{"formula": "LiC2N3", "sg": "No. 63", "xc": "MACE-MPA-0+D3(BJ) (machine-learned potential)", "heat of formation [eV per atom]": -0.18}
{"formula": "LiCuInAlTe4", "sg": "I-4", "xc": "vdW-DF2", "heat of formation [eV per atom]": -0.57}
{"formula": "InAlPAs", "sg": "No. 26", "xc": "DFT-r2SCAN", "heat of formation [eV per atom]": -0.52}
{"formula": "Li2MoBr6", "sg": "No. 148", "xc": "DFT-r2SCAN", "remark": "doubtful: it includes the strain energy of another functional's geometry", "heat of formation [eV per atom]": -1.27}